When LiCu₂TaSe₄ (P4̄2m) is calculated with DFT (r2SCAN), the modulus of elasticity in shear is 13 GPa and the Young's modulus E is 34 GPa.
We ran DFT (r2SCAN) on Fe₅Ge (C2/m) and found that its modulus of elasticity in shear is 83 GPa and its Young's modulus E is 214 GPa.
When ZnAlSbTe (Pmm2) is calculated with r2SCAN+rVV10, the modulus of elasticity in shear is 28 GPa and the Young's modulus E is 71 GPa.
When Ba₄CoNbO₈ (Cmmm) is calculated with DFT (r2SCAN), the modulus of elasticity in shear is 48 GPa and the Young's modulus E is 124 GPa.
We ran DFT (r2SCAN) on MnNi₄Al₃ (Im3̄m) and found that its modulus of elasticity in shear is 88 GPa and its Young's modulus E is 225 GPa.
We ran r2SCAN+rVV10 on MgCd₂Te₃ (I4̄m2) and found that its modulus of elasticity in shear is 13 GPa and its Young's modulus E is 36 GPa.
When KUBr₆ (R3̄) is calculated with r2SCAN+rVV10, the modulus of elasticity in shear is 4 GPa and the Young's modulus E is 12 GPa.
When SrCu₉Si₂ (I4₁/amd) is calculated with DFT (r2SCAN), the modulus of elasticity in shear is 48 GPa and the Young's modulus E is 128 GPa.
We ran DFT (r2SCAN) on Ti4MoGe3 (I4/mcm) and found that its modulus of elasticity in shear is 83 GPa and its Young's modulus E is 212 GPa.
We ran r2SCAN+D4 on TiGe₁₆Si₁₅S₄₈ (P1) and found that its modulus of elasticity in shear is 12 GPa and its Young's modulus E is 30 GPa.
We ran r2SCAN+rVV10 on AgBi₅S₈ (F4̄3m) and found that its modulus of elasticity in shear is 8 GPa and its Young's modulus E is 23 GPa.
When Th5Pd2 (C2/c) is calculated with DFT (r2SCAN), the modulus of elasticity in shear is 21 GPa and the Young's modulus E is 57 GPa.
When RbLiMoO4 (Cc) is calculated with r2SCAN+rVV10, the modulus of elasticity in shear is 14 GPa and the Young's modulus E is 36 GPa.
We ran DFT (r2SCAN) on β-Cu2V2O7 (C2/c) and found that its modulus of elasticity in shear is 30 GPa and its Young's modulus E is 81 GPa.
When AuNb2Se6 (C2/m) is calculated with r2SCAN+rVV10, the modulus of elasticity in shear is 20 GPa and the Young's modulus E is 51 GPa.
When LaMnSbO6 (P312) is calculated with DFT (r2SCAN), the modulus of elasticity in shear is 61 GPa and the Young's modulus E is 161 GPa.